gas-phase dissociation Ti(C5Me5)(OMe)2 → Ti(OMe)2 + C5Me5 / B2GP-PLYP-D3(BJ)//ωB97X-D3(BJ) (remark: not checked against measurements) / 0 K bond dissociation energy 4.03 eV
In-Ga-Zn oxide (amorphous, 4:1:1 metal atomic ratio), O atom (bonded to 4 In; 3.63 Å from the defect) at interstitial H (charge -1; as a hydroxyl; nearest metals In at 2.5 Å, Zn at 2.6 Å, In at 2.7 Å, In at 2.7 Å and In at 3.0 Å) / LAK on r2SCAN geometries (remark: such values missed their lab check; a learned potential made the glass; it may ionize in a larger cell; metals trap two of the electrons, and in HSE06 such forms are almost never as stable as charge +1; the sign means little, as η is near 1) / ¹⁷O C_Q 2.08 MHz
charge-compensated Tm-doped tetragonal ZrO₂ (P42/nmc) with Tm on 18.8% of cation sites and vacancies on 4.69% of O sites, fully relaxed, single Zr₂₆Tm₆O₆₁ SQS / r2SCAN+rVV10 (remark: this method missed its lab check; nearer to cubic than to tetragonal) / mean static dielectric constant at fixed strain 32.2 / lowest principal static dielectric constant at constant strain 30.0 / intermediate principal static κ at fixed strain 32.3 / largest principal low-frequency dielectric constant, clamped (fixed strain) 34.3
(010)-oriented YF₃ surface, reaction Y* + 3 F* + 3 Ga(NMe2)3(g) → Y vacancy + Y(NMe2)3(g) + 3 GaF(NMe2)2(g) at a top Y atom (originally bonded to 8 F), 1.66 nm² surface cell / rev-vdW-DF2//r2SCAN+rVV10 (remark: r2SCAN+rVV10 missed its lab check on which materials etch) / overall reaction energy, normalised to the number of atoms removed 7.76 eV
ZrNiBi [F-43m], r2SCAN structure / r2SCAN + SOC + Boltzmann transport with a constant mean free path (remark: the same calculation in r2SCAN missed its lab check) / ordinary low-field Hall coefficient R_H at 295 K (negative for electrons) -2.24 ×10⁻¹⁰ m³/C
amorphous InGaZnO4, In atom (bonded to 5 O; 3.99 Å from the defect) at an O vacancy (charge 0; the missing O was bonded to 2 In and 1 Zn; nearest metals Zn at 1.7 Å, In at 1.8 Å, In at 2.2 Å, Zn at 2.7 Å and Zn at 3.1 Å) / r2SCAN (remark: not checked against measurements; a learned potential made the glass; with the core hole its sign may differ) / ΔE_B(In 1s, initial state) with respect to the pristine-film In average 0.25 eV / ΔE_B(In 1s, initial state) with respect to the same site in the defect-free cell 0.16 eV
amorphous HfO2, reaction Hf-O + NH3 → Hf-NH2 + H-O of one molecule with one Hf-O bond, at one 2.2 Å bond picked as typical, with the attacked Hf bonded to 6 O, and the leaving O to 4 Hf at angles of 99°, 102° and 105° to the bond / transition-state theory on r2SCAN+rVV10 (remark: not checked against measurements; a learned potential made the glass; other bonds change too; may be several orders of magnitude too high; the search is unsure in glasses with a metal; the attacked bond doesn't fully break; no tunnelling or back reaction) / log10 of the rate in s⁻¹, normalized per bond, at the equilibrium gas loading for 1 bar and 25 °C -37.6
short-circuited Ni/o-ZrO₂/Ni heterostructure (polar Pca2_1 phase, all layers (111)-oriented), t_FE = 6 cation layers, Ni (fcc) strained to the FE, abrupt interfaces, single domain, P referenced to Fm-3m fluorite / r2SCAN+rVV10 (remark: the same calculation in HSE06 missed its lab check) / electron injection barrier at the electrode from which the polarization points away 1.38 eV / n-type Schottky barrier with polarisation pointing towards the interface 1.49 eV / Φ_p (P pointing away from the interface) 3.00 eV / p-type Schottky barrier with polarisation pointing towards the interface 2.89 eV